First-principles data

rSCAN run on GeSb2Se2Te2 in R3m, 2D slab, number of layers: 1 (remark: doubtful: it includes the strain energy of another functional's geometry) finished: heat of formation = -0.1 eV atom⁻¹
MACE-MPA-0 (machine-learned potential) run on H-LaBO3 in P21/m finished: heat of formation = -3.3 eV atom⁻¹
MACE-MPA-0 (machine-learned potential) run on WMoSi4 in C2/m finished: heat of formation = -0.4 eV atom⁻¹
PET-OMat-S (machine-learned potential) run on Cr12CdHgGe2 in Fm-3 finished: heat of formation = 0.3 eV atom⁻¹
GGA-PBEsol run on LiLa2TaO6 in P21/c finished: heat of formation = -3.2 eV atom⁻¹
MACE-MPA-0 (machine-learned potential) run on RuCoAl2 in P4/mmm finished: heat of formation = -0.6 eV atom⁻¹
GGA-PBE run on Ta3VO8 in C222 (remark: doubtful) finished: heat of formation = -2.6 eV atom⁻¹
PW91 run on In3AlN4 in Pm (remark: doubtful: it includes the strain energy of another functional's geometry) finished: heat of formation = -0.3 eV atom⁻¹
PET-OMat-S (machine-learned potential) run on GaAlN2 in Pmn21 finished: heat of formation = -1.0 eV atom⁻¹
PET-OMat-S (machine-learned potential) run on In3Ga2 in I4/mmm finished: heat of formation = 0.0 eV atom⁻¹
r2SCAN+D3(BJ) run on antimony(III) telluride in Pnma, 2D slab, number of layers: 1 (remark: doubtful: it includes the strain energy of another functional's geometry) finished: heat of formation = 0.0 eV atom⁻¹
rev-vdW-DF2 run on PbGeO2 in Pc finished: heat of formation = -1.3 eV atom⁻¹
GGA-PBE run on BaSrTa2N2O4 in I-42m finished: heat of formation = -2.4 eV atom⁻¹
GGA-PBEsol run on HfTi4N5 in R-3m finished: heat of formation = -1.9 eV atom⁻¹
GGA-PBEsol run on BaCaHfZrO6 in I-4 finished: heat of formation = -3.4 eV atom⁻¹
LDA run on PbSn2O3 in P21/m, sheet, 1 layer (remark: doubtful: it includes the strain energy of another functional's geometry) finished: heat of formation = -1.4 eV atom⁻¹
r²SCAN run on rutile MoO2 in P42/mnm finished: heat of formation = -2.1 eV atom⁻¹ [measured: formation enthalpy = -130 kcal/mol (tetragonal, TiO2 type, 298 K)]
GGA-PBE run on L10 CoPt (remark: doubtful: it includes the strain energy of another functional's geometry) finished: heat of formation = -0.1 eV atom⁻¹
r²SCAN run on ZrNbC2 in R-3m finished: heat of formation = -0.9 eV atom⁻¹
PBE+D3(BJ) run on Hf3SnSe8 in P-3m1 finished: heat of formation = -1.1 eV atom⁻¹
GGA-PBE run on SnGeO4 in Pmn21 finished: heat of formation = -1.5 eV atom⁻¹
PET-MAD-S 1.6 (machine-learned potential) run on AgAl3 in P-6m2 finished: heat of formation = 0.0 eV atom⁻¹
MACE-MPA-0+D3(BJ) (machine-learned potential) run on scheelite zirconium germanate finished: heat of formation = -2.8 eV atom⁻¹
GGA-PBEsol run on Co6NiPdSi8 in R3 finished: heat of formation = -0.7 eV atom⁻¹